First-principles data

Compound, Symmetry, Case, Method, Computed minimum vertical band gap [eV]
YSc2N3, "P21/m, No. 11", "(100)-oriented surface, film thickness 11.3 Å", HISS, 1.238
Cd4HgS2Se3, "R3m, No. 160", "(11-20)-oriented surface, film thickness 6.4 Å", HSE06, 2.224
Cs2NaVO4, "P21/m, No. 11", -, r2SCAN+D3(BJ), 4.457
CsIBr2, "R-3m, No. 166", "(10-10)-oriented surface, film thickness 11.1 Å", HSE12, 3.351
C3N2H4I, "C2/m, No. 12", -, HSE06+D3, 3.865
delafossite ScAgO2, -, "(11-20)-oriented surface, film thickness 6.4 Å", HSE06, 3.727
Al2WO6, "P-31m, No. 162", "(11-20)-oriented surface, film thickness 9.5 Å", HLE17, 2.507
Cd2Hg2ZnTe5, "I-4m2, No. 119", "(100)-oriented surface, film thickness 4.5 Å", PBEsol, 1.487
Ge2Si3, "C2/c, No. 15", "(001)-oriented surface, H-capped slab of thickness 15.5 Å", WC, 1.233
B2CS, I-42d, "(110) surface, 5.8 Å film", HSEsol, 2.155
ZnPo, "F-43m, No. 216", -, HISS, 0.715
MgZn2N2, "P-3m1, No. 164", "(10-11)-oriented surface, film thickness 5.1 Å", r2SCAN, 0.550